## FLi, under 6 GPa pressure
GLLB-SC results
electron effective mass: 0.94 electron masses

## cubic Cu$_{3}$TaTe$_{4}$ (space group P$\bar{4}$3m)
PET-OMAD-S (machine-learned potential) results
bulk modulus: 33 GPa

## TiVB2 (space group P4/mmm)
r2SCAN results
formation energy: -0.43 eV per atom

## hexagonal CSi (space group P$\bar{6}$m2), (0001) plane strained biaxially by -0.5%
rev-vdW-DF2 results
lowest optical phonon at the zone centre (negative if imaginary): 66.25 cm⁻¹

## tetragonal CdHgS$_{2}$ (space group P$\bar{4}$m2)
PBEsol results
calculated smallest direct gap: 0.188 eV

## tetragonal CuRuTiW (space group P4mm)
PET-OMAD-S (machine-learned potential) results
bulk modulus: 211 GPa

## cubic AlRu$_{3}$ (space group Fm$\bar{3}$m)
r2SCAN results
remark: doubtful
volume: 13.9 Å³ per atom

## cubic Ir$_{6}$NbTa (space group Fm$\bar{3}$m)
SCAN results
calculated band gap: 0.00 eV

## trigonal GaN$_{2}$Sc (space group P3m1), (0001) plane strained biaxially by +1%
PBE results
remark: doubtful
hole mass (harmonic mean over directions): 1.498 m_e

## tetragonal Al$_{2}$GaSb$_{3}$ (space group I$\bar{4}$m2)
PET-OMAD-S (machine-learned potential) results
volume: 28.9 Å³ per atom

## trigonal BaGe$_{2}$ (space group P$\bar{3}$m1)
PBEsol results
bulk modulus: 49 GPa

## tetragonal Au$_{2}$Si$_{2}$Sr (space group I4/mmm)
PET-OMAD-S (machine-learned potential) results
shear modulus (Hill average): 43.33 GPa
Young's modulus (Hill average): 112.5 GPa
elastic constant C11: 149.7 GPa
elastic constant C12: 45.72 GPa
elastic constant C13: 73.90 GPa
elastic constant C33: 156.5 GPa

## InAl2PAs2 (space group P3m1), on the lattice of GaAl2PAs2
PBEsol results
mean distance to the nearest neighbour: 2.388 Å
mean distance from the In site to its 4 nearest neighbours: 2.520 Å

## trigonal C$_{2}$Ta$_{3}$Ti (space group P3m1)
PBEsol results
lowest optical phonon at the zone centre (negative if imaginary): 27.05 cm⁻¹

## rhombohedral LiO$_{3}$Os (space group R3c), at the lattice parameters of LiNbO$_{3}$
PBE results
density of states within about 0.2 eV of the Fermi level: 0.701 states/eV per atom

## AlBNP (space group P3m1), +2.4% biaxial strain in the (0001) plane, other dimensions held
PBEsol results
mean distance to the nearest neighbour: 1.788 Å
shortest distance from B to its first shell of neighbours: 1.600 Å
longest distance from B to its first shell of neighbours: 1.600 Å